Simulation summary

orthorhombic La₄SbN₂ (No. 63) | r²SCAN | ρλ along the worst axis 58.9 ×10⁻¹⁶ Ω m²
monoclinic Ba₄RhS (No. 12) | r2SCAN+rVV10 | ρλ along the worst axis 125 ×10⁻¹⁶ Ω m²
Sr4Mg (I4/m) | r²SCAN | ρλ along the worst axis 33.2 ×10⁻¹⁶ Ω m²
tetragonal Ca₃Ge₂ (No. 127) | r²SCAN | ρλ along the worst axis 102 ×10⁻¹⁶ Ω m²
orthorhombic SrCa₂Zn (No. 71) | r²SCAN | ρλ along the worst axis 24.7 ×10⁻¹⁶ Ω m²
Sr8PdZn2 (C2/m) | r2SCAN+rVV10 | ρλ along the worst axis 65.1 ×10⁻¹⁶ Ω m²
tetragonal Sr₂CaAg (No. 99) | r²SCAN | ρλ along the worst axis 71.1 ×10⁻¹⁶ Ω m² | transport spin polarisation 0.0 %
monoclinic La₆CP₂ (No. 14) | r2SCAN+rVV10 | ρλ along the worst axis 83.3 ×10⁻¹⁶ Ω m²
La4GeSi3 (Cm) | r²SCAN | ρλ along the worst axis 30.0 ×10⁻¹⁶ Ω m²
orthorhombic NaBa₃O₂ (No. 63) | r2SCAN+rVV10 | ρλ along the worst axis 272 ×10⁻¹⁶ Ω m²
tetragonal BaRhZn (No. 129) | r²SCAN | ρλ along the worst axis 40.6 ×10⁻¹⁶ Ω m²
rhombohedral Zr₅C₄ (No. 166) | r²SCAN | ρλ along the worst axis 95.8 ×10⁻¹⁶ Ω m²
orthorhombic La₃AlO (No. 63) | r2SCAN+rVV10 | ρλ along the worst axis 88.5 ×10⁻¹⁶ Ω m²
LaY2Mg2 (Cmcm) | r²SCAN | ρλ along the worst axis 94.1 ×10⁻¹⁶ Ω m²
tetragonal LaNbSi (No. 129) | r²SCAN | ρλ along the worst axis 59.3 ×10⁻¹⁶ Ω m²
triclinic Sc₄MnZn (No. 2) | r²SCAN | ρλ along the worst axis 50.2 ×10⁻¹⁶ Ω m²
rhombohedral BaSrMgPd (No. 160) | r2SCAN+rVV10 | ρλ along the worst axis 99.1 ×10⁻¹⁶ Ω m²
monoclinic CaLaC (No. 12) | r²SCAN | ρλ along the worst axis 84.8 ×10⁻¹⁶ Ω m²
rhombohedral CaLa₂Co (No. 160) | r²SCAN | ρλ along the worst axis 36.8 ×10⁻¹⁶ Ω m²
Y2ZrNi2 (Immm) | r²SCAN | ρλ along the worst axis 25.6 ×10⁻¹⁶ Ω m²
NiPd2 (Immm) | r²SCAN | ρλ along the worst axis 10.9 ×10⁻¹⁶ Ω m² | transport spin polarisation 32 %
monoclinic BaSr₇Ca₄ (No. 8) | r²SCAN | ρλ along the worst axis 294 ×10⁻¹⁶ Ω m² | transport spin polarisation 16 %
monoclinic Ti₃Te₄ (No. 12) | r²SCAN | ρλ along the worst axis 125 ×10⁻¹⁶ Ω m² | transport spin polarisation 86 %
La3GaN (Cmcm) | r2SCAN+rVV10 | ρλ along the worst axis 51.5 ×10⁻¹⁶ Ω m²